reaction Ni(iPr-dad)* → Ni(CH3CH(CH3)NCHCHNC(CH3)CH3)* + H* on Ni(111), iPr-dad: 1,4-diisopropyl-1,4-diazabutadiene by rev-vdW-DF2 => C-H distance in the transition state (breaking bond) 1.60 Å, magnitude of the transition state's imaginary frequency (rigid slab) 911 cm-1, net Bader charge on the adsorbate in the transition state -0.16 e, zero-point correction to the forward barrier -0.20 eV
C16 copper dialuminide, Sb_{Cu} by r2SCAN (remark: not checked against measurements) => relaxation volume 21.7 Å³, slope of the formation energy with tensile biaxial strain in the (001) plane -105 meV/%, slope of the formation energy with tensile strain under uniaxial stress along [100] -33 meV/%